Simulation summary

Crystal, Space group, Case, Functional, Remark, Valence band maximum below the vacuum level [eV]
tetragonal Ba1 Bi1 F1 S2 (100), P4/nmm, 4.2 Å film, DFT (LDA), -, 5.88
tetragonal Ba2 Hf1 S2 Se2 (001), I4/mmm, 16.2 Å film, TASK, -, 4.76
Cs2SnBrI3, Immm, "(100) surface, 14.4 Å film", r2SCAN+D3(BJ), -, 4.56
orthorhombic As3 In4 P1 (110), Pmn2₁, 8.3 Å film, r2SCAN+SOC, -, 5.06
monoclinic Ca₂V₂O₇ (calcium pyrovanadate), C2/m, "(110)-oriented surface, 11.2 Å film", PBEsol+U, -, 6.42
orthorhombic Ba1 Bi2 Ca1 Zn1 (100), Cmc2₁, 9.5 Å film, DFT-PBEsol, -, 3.56
orthorhombic CdSeO₄ (cadmium selenate), Pmn2₁, "(100)-oriented surface, 9.9 Å film", HSE06@PBE, -, 9.23
Mn2CoO6, C2/m, "sheet, 1 layer", HSEsol, not the ground state, 9.69
orthorhombic Cd3 Mg2 S4 Se1 (100), Imm2, 8.2 Å film, HSE03, -, 6.63
rhombohedral Al1 Co1 F6 (10-10), R-3, 7.2 Å film, DFT-HSE06, -, 10.73
orthorhombic C2 Si1 Ti1 (110), Pmc2₁, 11.4 Å film, WC, -, 4.33
monoclinic Al2 Ge2 O7 (010), P2₁/c, 4.8 Å film, TASK, -, 7.96
orthorhombic C1 Li1 N1 S1 (010), Pnma, 3.6 Å film, DFT-r2SCAN, -, 6.78
monoclinic Hf4 Se5 Te3, Pm, "isolated sheet, 2 layers", N12-SX, doubtful: this k-mesh is coarse for a metal, 5.14
tetragonal MgC₂ (magnesium dicarbide), P4₂/mnm, "(100)-oriented surface, 11.8 Å film", DFT-HSE06, -, 7.08
cubic Ag1 Cs2 F6 Sc1 (110), Fm-3m, 9.5 Å film, DFT-PBEsol, -, 5.99